Relaxed structures from a DFT study of the step O-SiMe3* + Al2Me6 → O-Al2Me5* + SiMe4 (earlier: SiMe3(NMe2) binds at O-H and loses NMe2 as HNMe2) on hydroxylated α-Al2O3(0001), with 15.3 bridging OH per nm²

They can include metastable forms, forms that only their symmetry keeps from distorting, and reference structures, such as a clean host or a free molecule. Many lattices were held, and may come from another functional. Learned potentials proposed many of the starting structures, and made any amorphous part.

A slab (51 Al, 5 C, 35 H and 84 O atoms), relaxed in PBEsol with the first 35 atoms held:
175
Lattice="12.5758 0 0 -6.2879 10.891 0 0 0 23" pbc="T T F"
Al 0.001 0 4.75
Al 8.085 1.556 4.75
Al 3.594 3.112 4.75
Al -0.897 4.668 4.75
Al 7.187 6.224 4.75
Al 2.696 7.78 4.75
Al -1.796 9.335 4.75
O 11.002 0.59 4.887
O 1.299 1.069 4.887
O 3.871 1.453 4.887
O 6.511 2.146 4.887
O 9.383 2.625 4.887
O -0.621 3.009 4.887
O 2.019 3.702 4.887
O 4.892 4.181 4.887
O 7.464 4.565 4.887
O -2.472 5.258 4.887
O 0.401 5.737 4.887
O 2.972 6.121 4.887
O 5.612 6.814 4.887
O -4.091 7.293 4.887
O -1.519 7.677 4.887
O 1.121 8.369 4.887
O 3.994 8.848 4.887
O 6.565 9.233 4.887
O -3.37 9.925 4.887
O -0.498 10.404 4.887
O 2.074 10.788 4.887
Al 5.39 1.038 5.752
Al 0.899 2.594 5.752
Al 8.984 4.149 5.752
Al 4.492 5.705 5.752
Al 0.001 7.261 5.752
Al -4.49 8.817 5.752
Al 3.594 10.373 5.752
Al 2.695 0.518 6.045
Al 10.78 2.074 6.043
Al 6.29 3.63 6.043
Al 1.798 5.189 6.044
Al -2.695 6.743 6.042
Al 5.389 8.299 6.044
Al 0.9 9.854 6.042
O 4.274 0.068 7.043
O 6.787 0.555 7.037
O 9.602 0.932 7.038
O -0.214 1.625 7.039
O 2.297 2.119 7.048
O 5.112 2.49 7.044
O 7.867 3.178 7.041
O 10.378 3.667 7.034
O 0.623 4.047 7.046
O 3.377 4.732 7.046
O 5.887 5.22 7.042
O 8.7 5.598 7.038
O -1.119 6.292 7.036
O 1.399 6.781 7.04
O 4.21 7.153 7.04
O 6.969 7.847 7.039
O -3.095 8.336 7.037
O -0.282 8.712 7.041
O 2.475 9.402 7.039
O 4.992 9.892 7.036
O -4.769 10.27 7.038
Al 0.003 0.001 7.914
Al 8.088 1.55 7.915
Al 3.602 3.11 7.919
Al -0.906 4.666 7.907
Al 7.188 6.222 7.915
Al 2.698 7.782 7.925
Al -1.799 9.332 7.919
Al 5.391 1.029 8.375
Al 0.9 2.6 8.38
Al 8.975 4.146 8.375
Al 4.494 5.703 8.373
Al -0.01 7.272 8.367
Al -4.492 8.813 8.373
Al 3.592 10.37 8.375
O 8.361 0.117 9.231
O 11.191 0.479 9.233
O 1.12 0.97 9.238
O 3.864 1.673 9.229
O 6.7 2.026 9.231
O 9.197 2.515 9.233
O -0.629 3.234 9.217
O 7.453 4.785 9.234
O -2.295 5.141 9.237
O 0.197 5.64 9.216
O 2.977 6.327 9.237
O 5.799 6.702 9.231
O 8.299 7.18 9.231
O -1.528 7.897 9.232
O 1.308 8.24 9.246
O 3.802 8.74 9.227
O 6.568 9.464 9.224
O -3.183 9.808 9.236
O -0.68 10.29 9.238
O 2.219 3.61 9.276
O 4.697 4.076 9.264
Al 1.752 5.228 10.112
Al 5.393 8.312 10.143
Al 2.699 0.503 10.162
Al 10.781 2.072 10.158
Al 6.299 3.611 10.156
Al -2.697 6.732 10.175
Al 0.91 9.841 10.163
Al -0.018 0.031 10.502
Al 8.066 1.568 10.503
Al 3.58 3.093 10.511
Al -0.923 4.679 10.491
Al 7.158 6.245 10.496
Al 2.666 7.767 10.534
Al -1.811 9.342 10.506
O 9.612 1.08 11.344
O 5.14 2.61 11.328
O 0.651 4.184 11.298
O 4.26 7.345 11.322
O -0.261 8.835 11.343
O -4.761 10.419 11.345
O 6.936 0.428 11.394
H 4.852 0.604 11.414
O -0.415 1.561 11.405
O 2.455 1.985 11.418
H 0.343 2.195 11.414
O 7.668 3.108 11.401
O -2.047 3.549 11.392
H 8.432 3.736 11.421
O 5.999 5.108 11.394
O 8.692 5.748 11.355
O -1.31 6.205 11.403
H -0.558 6.846 11.427
O 6.777 7.784 11.393
O -2.955 8.214 11.39
H 7.557 8.392 11.405
O 2.278 9.317 11.415
O 5.144 9.788 11.394
H 3.052 9.931 11.424
O -2.207 10.875 11.408
H 4.269 5.066 11.472
O 1.693 6.564 11.476
O 3.361 4.624 11.586
H 7.368 0.114 12.207
H 2.906 1.645 12.211
H -1.622 3.236 12.209
H 0.699 4.438 12.248
H 6.394 4.781 12.225
H 4.397 7.658 12.228
H -2.576 7.912 12.233
H 5.6 9.454 12.187
H 9.792 1.351 12.256
H 5.335 2.791 12.265
H 8.802 6.026 12.279
H -0.082 9.1 12.257
H -4.593 10.694 12.257
Al 2.477 5.715 12.829
H 4.896 6.149 13.519
H 7.3 6.917 13.575
H 6.538 3.363 13.744
H 0.096 4.908 13.877
C 3.947 6.381 14.046
H 4.771 3.478 14.098
C 1.183 4.831 14.075
H 1.408 3.765 14.269
H 3.945 7.444 14.343
C 5.786 3.613 14.52
H 8.411 5.875 14.527
C 7.505 6.511 14.585
H 1.325 5.35 15.042
H 3.798 5.782 14.967
H 7.756 7.368 15.235
H 5.894 2.844 15.306
Al 6.007 5.432 15.297
C 5.404 5.732 17.144
H 4.488 5.173 17.406
H 5.213 6.8 17.353
H 6.188 5.409 17.856
